First-principles data

Crystal, Symmetry, System, Functional, E(ε) − E(0) [meV/atom], Mean in-plane stress (negative in compression) [GPa]
Cd1 Hg1 Te2, "P-4m2, #115", +1% biaxial strain in the (100) plane, SevenNet-0+D3(BJ) (machine-learned potential), 1.035, 0.470
Ir1 Pt3 Si4, "Pm, #6", -1.2% biaxial strain in the (010) plane, PET-MAD-S 1.6 (machine-learned potential), 3.485, -3.199
Br1 Cl2 Na3, "P-6m2, #187", -3% biaxial strain in the (0001) plane, r²SCAN, 8.873, -1.882
VPbS2, P63/mmc, "-3% biaxial strain in the (11-20) plane, other dimensions held", PET-MAD-S 1.6 (machine-learned potential), 20.75, -5.813